{"compound": "InGaZnO4 (amorphous, low density, 5.53 g/cm³)", "system": "O atom (bonded to 1 In and 2 Ga; 2.66 Å from the defect) at an O vacancy (charge +2; the missing O was bonded to 2 Ga and 2 Zn; nearest metals Zn at 2.1 Å, Ga at 2.3 Å, Ga at 2.4 Å, Zn at 2.4 Å and Ga at 2.9 Å)", "method": "r2SCAN", "remark": "not checked against measurements; a learned potential made the glass; without the cell's charged background, about 0.2 eV higher per unit of positive charge; with the core hole its sign may differ", "initial-state chemical shift of the O 1s binding energy from its mean in the defect-free film [eV]": 1.05, "defect-induced initial-state shift in the O 1s binding energy of the same atom [eV]": 0.49}